DFT results

DD-RSH-CAM gives S on O's site in cubic Y2O3 (Ia-3) (remark: this charge state isn't settled) a nearest-neighbor S-O distance (charge state +6) of 1.50 Å, an off-center displacement of S (charge state +6) of 2.39 Å, a nearest-neighbor S-O distance (charge state +2) of 1.67 Å, an off-center displacement of S (charge state +2) of 1.28 Å, a nearest-neighbor S-Y distance (charge state 0) of 2.48 Å and an off-center displacement of S (charge state 0) of 0.39 Å.

HSE06 ΔSCF on r2SCAN+rVV10 geometries predicts that an N atom (in C8H25N4Sn; bonded to H, 2 C and Sn; donating an H bond to O) of reacted Sn(NMe2)4 (turned into C8H25N4Sn (with H from the slab, on Ga and O)) on InGaZnO<sub>4</sub> (amorphous, 6.9 surface OH per nm²) (adsorption density 0.86 nm⁻²) (remark: not checked against measurements; one small patch, and a learned potential made the glass; the surface is metastable, as it has a lower form; other products may be lower) has a ΔBE(N 1s) relative to N bound to 2 C and Sn in TDMASn vapor of 1.44 eV.

PBE0-D3(BJ) predicts that gaseous AlH2(MeCp) has a shortest Al-C distance from centre to ligand of 2.243 Å, a longest center-to-ligand Al-C distance of 2.289 Å, a bond length between the central Al atom and the ligand H atom of 1.59 Å, a q<sub>IAO</sub>(Al) of the central atom of 0.84 e and a Bader atomic charge at the Al centre of 2.27 e.

hybrid DFT (HSE06) gives wurtzite GaN co-doped with Be on 4.17% of cation sites and O on 4.17% of anion sites (zero external stress, random alloy modelled by one Ga<sub>46</sub>Be<sub>2</sub>N<sub>46</sub>O<sub>2</sub> SQS) (remark: not checked against measurements) an ε<sub>⊥</sub>(0) relative to c at fixed strain of 9.45 and a static dielectric constant parallel to c at constant strain, ε<sub>∥</sub>^S of 10.26.

r2SCAN molecular dynamics gives one impact of a neutral 5 eV Ar atom on C(0001) (graphite) (incident angle 60° (0° = normal), undeflected path 1.38 Å from one C and 1.31 Å from a second, both in the top layer, sample at 0 K, depths referenced to the topmost host atom, negative outward) (remark: one trajectory, not a mean) a nearest-neighbor distance of the projectile at t = 1.3 fs of 3.51 Å, a nearest-neighbor distance of the projectile at t = 15.6 fs of 3.19 Å, a nearest-neighbor distance of the projectile at t = 28.6 fs of 2.83 Å, a nearest-neighbor distance of the projectile at t = 41.6 fs of 2.56 Å, a nearest-neighbor distance of the projectile at t = 57.2 fs of 2.52 Å and a nearest-neighbor distance of the projectile at t = 72.8 fs of 2.59 Å.

DFT (LDA) gives Ca-Zr co-doped wurtzite GaN with 16.7% Ca and 16.7% Zr on the cation sites (fully relaxed, single Ga<sub>32</sub>Ca<sub>8</sub>Zr<sub>8</sub>N<sub>48</sub> SQS, single domain) (remark: the same calculation in r2SCAN+rVV10 missed its lab check) a piezoelectric modulus d<sub>33</sub> of 14.5 pm/V, a piezoelectric modulus d<sub>31</sub> of -6.3 pm/V, a piezoelectric modulus d<sub>15</sub> of -5.3 pm/V and a d33,f piezo coefficient of a clamped thin film (c-axis direction) of 7.57 pm/V.

transition-state theory on r2SCAN+rVV10 predicts that HfCl4 adsorbed on a full inhibitor layer of methanesulfonic acid (bound by MeSO3H + OH* → CH3SO3* + H2O; 4.2 per nm²), less one molecule per cell, on amorphous HfO2 with 6.7 OH per nm² (1.19 nm² cell) (remark: not checked against measurements; one patch of a glass that a learned potential made; the reference layer relaxed to a lower form; with estimated vibrations) has an activation energy for molecular desorption from the Arrhenius equation at 250 °C of 1.22 eV, a base-10 logarithm of the Arrhenius A factor for non-dissociative desorption in s⁻¹ at 250 °C of 17.6, a log10 k<sub>des</sub> (k<sub>des</sub> in s⁻¹) for desorption of the intact molecule at 150 °C of 3.1, a log10 k<sub>des</sub> (k<sub>des</sub> in s⁻¹) for desorption of the intact molecule at 250 °C of 5.9 and a log10 k<sub>des</sub> (k<sub>des</sub> in s⁻¹) for desorption of the intact molecule at 350 °C of 7.7.

transition-state theory on PBEsol with r2SCAN+rVV10's prefactor gives a single Al adatom on monolayer MoS2 under 1.5% of biaxial tension (remark: the same calculation in r2SCAN+rVV10 missed its lab check on barriers) a surface-diffusion hop rate per path, lowest-barrier direction, 25 °C of 1.3e+08 s⁻¹, a surface-diffusion hop rate per path, lowest-barrier direction, 100 °C of 1.1e+09 s⁻¹, a surface-diffusion hop rate per path, lowest-barrier direction, 250 °C of 1.2e+10 s⁻¹ and a surface-diffusion hop rate per path, lowest-barrier direction, 400 °C of 4.3e+10 s⁻¹.